Simulation summary

1. Ag [C2/m]: r2SCAN+rVV10 E_f 0.05 eV/atom
2. La11AuNb4O28 [P1]: HSE06 hybrid DFT density ρ 6.46 g/cm^3
3. Si41C39 [Cm, No. 8]: HSE06 hybrid DFT calculated electronic band gap 2.82 eV
4. Rh-Al compound Rh5Al3 [Cmmm, No. 65]: r2SCAN meta-GGA bulk modulus K 222 GPa